Q: What does r2SCAN give for wz-Al0.75Sc0.25N with O impurities on 6.25% of anion lattice sites, compensated by vacancies on 2.08% of cation lattice sites ((0001) film at 0% biaxial strain, one quasi-random Al35Sc12N45O3 cell, uniform polarization reversal through the layered hexagonal structure)?
A: The spontaneous polarization (half the charge switched along c) is 112.9 μC/cm².

Task: estimate the r2SCAN result for wz-AlN with a cation-site Y concentration of 33.3% ((0001) film at +2% biaxial strain, one quasi-random Al32Y16N48 cell, uniform polarization reversal through the layered hexagonal structure).
Answer: spontaneous polarization (half the charge switched along c) 94.5 μC/cm²